Simulation summary

| formula | symmetry | case | theory | theoretical band gap [eV] |
|---|---|---|---|---|
| Pb5SnTe6 | C2/m | - | B3LYP | 1.4 |
| rhombohedral Pt₂KSe₃ | R3̄m | in the RbPt₂Se₃ lattice | LDA | 0.9 |